Simulation summary

Crystal & Case & Method & Remark & Result \\
\hline
0.25 ML O(hcp)/Ru(0001)-(2×2) & C atom (bonded to 2 H and 2 C) of intact adsorbed CpH, coverage 0.99 per nm² & RPBE ΔSCF on r2SCAN+rVV10 geometries & not checked against measurements; a bond of the surface opens & core-level C 1s binding-energy shift (relative to C bonded to 2 H and 2 C in gaseous CpH, after adding the adsorbate-free surface's work function) -1.56 eV \\
aqueous [RuO2(C2H3O2)(OH)(H2O)] & trigonal bipyramidal, triplet, ligand bound by 1 carboxyl O; ligand, in any protonation state: acetate & B3LYP-D4/C-PCM with no outer waters & - & Ru–O(carboxyl) distance 2.013 Å; Ru–O(oxido) bond length 1.716 Å; Ru–O$_{OH}$ distance 1.844 Å; bond length R(Ru–OH₂) 2.131 Å \\